Simulation summary

We ran WC on orthorhombic PZO (PbZrO3) [#38] (remark: doubtful: it includes the strain energy of another functional's geometry) and found that its total energy with respect to the Pm-3m structure is -42.75 meV/atom.

When cubic PbHfO3 [Pm-3m] (started as Pmmm) is calculated with PBE+rVV10L, the total energy with respect to the Pm-3m structure is 0.00 meV/atom.